DFT results

| Compound | Case | Functional | Bader charge of one Zr atom 3.6 Å from the defect center [e] | Bader charge of one O atom 3.6 Å from the defect center [e] | O QTAIM charge (single atom, 3.7 Å from the defect centre, lower-valued of 2 site types there) [e] | Bader charge on a single O atom at 3.7 Å from the defect centre, the higher of 2 distinct values there [e] | 2-atom average QTAIM charge for the lower-valued of 2 kinds of O site 3.9 Å from the defect centre [e] | Bader charge on a single O atom at 3.9 Å from the defect centre, the higher of 2 distinct values there [e] |
|---|---|---|---|---|---|---|---|---|
| monoclinic zirconium dioxide | nitrogen replacing oxygen adjacent to chlorine replacing oxygen (N_O–Cl_O), q = 0, 3-fold and 4-fold coordinated O sites, host O–Zr bond lengths 2.05–2.16 Å and 2.15–2.27 Å, respectively | r2SCAN meta-GGA | 2.60 | -1.35 | -1.36 | -1.30 | -1.35 | -1.30 |